DFT results

Compound & Functional & Vertical distance across the interface [Å] \\
\hline
V(110) in contact with rock salt-type LiF(001) & r2SCAN+rVV10 & 2.44 \\
Cu(111) in contact with spinel-type MgGa2O4(001) & r2SCAN+rVV10 & 2.36 \\
Nb(110) in contact with rock salt-type MgO(001) & r2SCAN+rVV10 & 2.58 \\
Rh(111) in contact with ZrO2(111) (baddeleyite type) & r2SCAN+rVV10 & 1.68 \\